Computed values

r2SCAN gives rubidium palladium oxide (Rb2PdO2) [Immm, No. 71] a mean atomic volume of 18 Å³/atom.
r2SCAN+rVV10 predicts that cesium yttrium plutonium sulfide (Cs2Y2PuS6) [C2/m, No. 12] has a mean atomic volume of 31 Å³/atom.